We ran r2SCAN meta-GGA on Sc5SiSe4 (space group I4/m) and found that its interband contribution to ε2 at 0.5 eV is 19, its interband contribution to ε2 at 0.75 eV is 8.7, its interband contribution to ε2 at 1 eV is 5.2, its interband contribution to ε2 at 1.25 eV is 3.6, its interband contribution to ε2 at 1.5 eV is 3.6 and its interband contribution to ε2 at 2 eV is 5.8.
We ran r2SCAN meta-GGA on intermetallic Pd5Zn (space group Cmmm) and found that its interband contribution to ε2 at 3 eV is 9.8 and its interband contribution to ε2 at 5 eV is 5.3.
We ran r2SCAN+rVV10 on barium lanthanum selenide (Ba3LaSe4) (space group Cmmm) and found that its interband contribution to ε2 at 3 eV is 0.40 and its interband contribution to ε2 at 5 eV is 5.4.
When intermetallic Hf2Zn3In (space group Fmmm) is calculated with r2SCAN meta-GGA, the interband contribution to ε2 at 0.5 eV is 38, the interband contribution to ε2 at 0.75 eV is 27, the interband contribution to ε2 at 1 eV is 23, the interband contribution to ε2 at 1.25 eV is 24, the interband contribution to ε2 at 1.5 eV is 22 and the interband contribution to ε2 at 2 eV is 17.
When RaAs3 (space group C2/m) is calculated with r2SCAN+rVV10, the interband contribution to ε2 at 0.5 eV is 0.66, the interband contribution to ε2 at 0.75 eV is 1.7, the interband contribution to ε2 at 1 eV is 3.1, the interband contribution to ε2 at 1.25 eV is 3.7, the interband contribution to ε2 at 1.5 eV is 4.5 and the interband contribution to ε2 at 2 eV is 6.3.
We ran r2SCAN+rVV10 on barium bismuth antimonide (Ba2BiSb) (space group Amm2) and found that its interband contribution to ε2 at 3 eV is 12 and its interband contribution to ε2 at 5 eV is 6.5.
We ran r2SCAN meta-GGA on intermetallic Sr4PtZn3 (space group Pmm2) and found that its interband contribution to ε2 at 0.5 eV is 70, its interband contribution to ε2 at 0.75 eV is 45, its interband contribution to ε2 at 1 eV is 29, its interband contribution to ε2 at 1.25 eV is 17, its interband contribution to ε2 at 1.5 eV is 14 and its interband contribution to ε2 at 2 eV is 8.5.
We ran r2SCAN meta-GGA on intermetallic ScNb2Ga2 (space group P4/mbm) and found that its interband contribution to ε2 at 3 eV is 15 and its interband contribution to ε2 at 5 eV is 10.
When yttrium gallium silicide (Y2Ga3Si) (space group Pmm2) is calculated with r2SCAN meta-GGA, the interband contribution to ε2 at 3 eV is 14 and the interband contribution to ε2 at 5 eV is 9.7.
When SrGe (space group Pnma) is calculated with r2SCAN meta-GGA, the interband contribution to ε2 at 0.5 eV is 5.3, the interband contribution to ε2 at 0.75 eV is 9.5, the interband contribution to ε2 at 1 eV is 8.7, the interband contribution to ε2 at 1.25 eV is 7.5, the interband contribution to ε2 at 1.5 eV is 5.3 and the interband contribution to ε2 at 2 eV is 13.
When intermetallic Ba4RhCu2Zn (space group P-6m2) is calculated with r2SCAN+rVV10, the interband contribution to ε2 at 0.5 eV is 50, the interband contribution to ε2 at 0.75 eV is 32, the interband contribution to ε2 at 1 eV is 31, the interband contribution to ε2 at 1.25 eV is 22, the interband contribution to ε2 at 1.5 eV is 16 and the interband contribution to ε2 at 2 eV is 10.
We ran r2SCAN meta-GGA on intermetallic Zr2ZnAl (space group P4/mmm) and found that its interband contribution to ε2 at 0.5 eV is 66, its interband contribution to ε2 at 0.75 eV is 55, its interband contribution to ε2 at 1 eV is 31, its interband contribution to ε2 at 1.25 eV is 22, its interband contribution to ε2 at 1.5 eV is 19 and its interband contribution to ε2 at 2 eV is 16.
We ran r2SCAN meta-GGA on magnesium ruthenium boride (MgRuB2) (space group Pnma) and found that its interband contribution to ε2 at 0.5 eV is 58, its interband contribution to ε2 at 0.75 eV is 55, its interband contribution to ε2 at 1 eV is 45, its interband contribution to ε2 at 1.25 eV is 39, its interband contribution to ε2 at 1.5 eV is 22 and its interband contribution to ε2 at 2 eV is 15.
When intermetallic WPd4 (space group R-3m) is calculated with r2SCAN meta-GGA, the interband contribution to ε2 at 3 eV is 14 and the interband contribution to ε2 at 5 eV is 6.9.
When lanthanum magnesium sulfide (La6Mg23S) (space group Fm-3m) is calculated with r2SCAN meta-GGA, the interband contribution to ε2 at 0.5 eV is 60, the interband contribution to ε2 at 0.75 eV is 73, the interband contribution to ε2 at 1 eV is 56, the interband contribution to ε2 at 1.25 eV is 41, the interband contribution to ε2 at 1.5 eV is 35 and the interband contribution to ε2 at 2 eV is 18.
When intermetallic BaSrPt (space group C2/m) is calculated with r2SCAN+rVV10, the interband contribution to ε2 at 3 eV is 5.2 and the interband contribution to ε2 at 5 eV is 4.8.
We ran r2SCAN meta-GGA on intermetallic NbAuZnGa (space group Pmmm) and found that its interband contribution to ε2 at 0.5 eV is 25, its interband contribution to ε2 at 0.75 eV is 23, its interband contribution to ε2 at 1 eV is 20, its interband contribution to ε2 at 1.25 eV is 16, its interband contribution to ε2 at 1.5 eV is 16 and its interband contribution to ε2 at 2 eV is 14.
We ran r2SCAN meta-GGA on intermetallic Sc4ZnAl3 (space group R-3m) and found that its interband contribution to ε2 at 3 eV is 13 and its interband contribution to ε2 at 5 eV is 5.8.
We ran r2SCAN meta-GGA on strontium palladium telluride (SrPd4Te2) (space group P42/mnm) and found that its interband contribution to ε2 at 0.5 eV is 16, its interband contribution to ε2 at 0.75 eV is 20, its interband contribution to ε2 at 1 eV is 23, its interband contribution to ε2 at 1.25 eV is 21, its interband contribution to ε2 at 1.5 eV is 15 and its interband contribution to ε2 at 2 eV is 17.
When erbium tungsten carbide (ErWC2) (space group Pnma) is calculated with r2SCAN meta-GGA, the interband contribution to ε2 at 0.5 eV is 52, the interband contribution to ε2 at 0.75 eV is 37, the interband contribution to ε2 at 1 eV is 23, the interband contribution to ε2 at 1.25 eV is 14, the interband contribution to ε2 at 1.5 eV is 12 and the interband contribution to ε2 at 2 eV is 19.
When barium platinum tin phosphide (Ba2Pt6SnP) (space group C2/m) is calculated with r2SCAN meta-GGA, the interband contribution to ε2 at 3 eV is 12 and the interband contribution to ε2 at 5 eV is 5.2.
We ran r2SCAN meta-GGA on intermetallic Pd2Ag3 (space group P4/mmm) and found that its interband contribution to ε2 at 3 eV is 8.4 and its interband contribution to ε2 at 5 eV is 4.0.
We ran r2SCAN meta-GGA on intermetallic ScPdZn2 (space group Cmcm) and found that its interband contribution to ε2 at 3 eV is 8.5 and its interband contribution to ε2 at 5 eV is 7.3.
We ran r2SCAN meta-GGA on scandium tungsten boride (ScWB2) (space group P2/c) and found that its interband contribution to ε2 at 0.5 eV is 48, its interband contribution to ε2 at 0.75 eV is 28, its interband contribution to ε2 at 1 eV is 22, its interband contribution to ε2 at 1.25 eV is 22, its interband contribution to ε2 at 1.5 eV is 19 and its interband contribution to ε2 at 2 eV is 19.
We ran r2SCAN meta-GGA on WRhPdPt (space group P4mm) and found that its interband contribution to ε2 at 0.5 eV is 96, its interband contribution to ε2 at 0.75 eV is 66, its interband contribution to ε2 at 1 eV is 44, its interband contribution to ε2 at 1.25 eV is 37, its interband contribution to ε2 at 1.5 eV is 37 and its interband contribution to ε2 at 2 eV is 28.
We ran r2SCAN meta-GGA on intermetallic ScPd2Ga (space group P63/mmc) and found that its interband contribution to ε2 at 0.5 eV is 82, its interband contribution to ε2 at 0.75 eV is 32, its interband contribution to ε2 at 1 eV is 20, its interband contribution to ε2 at 1.25 eV is 17, its interband contribution to ε2 at 1.5 eV is 11 and its interband contribution to ε2 at 2 eV is 7.3.
We ran r2SCAN meta-GGA on intermetallic BaSrLa2Ir (space group P4/mmm) and found that its interband contribution to ε2 at 0.5 eV is 40, its interband contribution to ε2 at 0.75 eV is 36, its interband contribution to ε2 at 1 eV is 26, its interband contribution to ε2 at 1.25 eV is 19, its interband contribution to ε2 at 1.5 eV is 15 and its interband contribution to ε2 at 2 eV is 15.
We ran r2SCAN meta-GGA on Pd15PtIn4 (space group P4/mmm) and found that its interband contribution to ε2 at 0.5 eV is 87, its interband contribution to ε2 at 0.75 eV is 67, its interband contribution to ε2 at 1 eV is 51, its interband contribution to ε2 at 1.25 eV is 32, its interband contribution to ε2 at 1.5 eV is 25 and its interband contribution to ε2 at 2 eV is 22.
When intermetallic Ni2Pt (space group Immm) is calculated with r2SCAN meta-GGA, the interband contribution to ε2 at 3 eV is 10 and the interband contribution to ε2 at 5 eV is 5.2.
We ran r2SCAN meta-GGA on intermetallic Hf3Pd4 (space group R-3) and found that its interband contribution to ε2 at 0.5 eV is 88, its interband contribution to ε2 at 0.75 eV is 58, its interband contribution to ε2 at 1 eV is 38, its interband contribution to ε2 at 1.25 eV is 27, its interband contribution to ε2 at 1.5 eV is 21 and its interband contribution to ε2 at 2 eV is 13.
When omega-Nb is calculated with r2SCAN meta-GGA, the interband contribution to ε2 at 3 eV is 21 and the interband contribution to ε2 at 5 eV is 12.
When zirconium indium carbide (Zr3InC) (space group Cmcm) is calculated with r2SCAN meta-GGA, the interband contribution to ε2 at 3 eV is 13 and the interband contribution to ε2 at 5 eV is 8.4.